Calculated properties

Task: estimate the HSE result for the (100) surface of Co3NiSiGe (Pmn21) (5.5 Å film).
Answer: magnetic moment 0.89 μB/atom

Task: estimate the r²SCAN result for a Pt atom occupying a Co lattice site (next to 8 Si) in Co3Si5V (I-4m2, No. 119) (1/12 substitution).
Answer: density of states within about 0.4 eV of the Fermi level 0.298 states/eV per atom

Q: What does rev-vdW-DF2 give for Co9Se8 (I4/mmm, No. 139)?
A: The density of states within about 0.4 eV of the Fermi level is 0.539 states/eV per atom.

Q: What does GGA-PBEsol give for Ag3AuLa3(010) surface (Imm2, No. 44) (thickness t = 9.4 Å)?
A: The surface energy is 1.06 J/m2.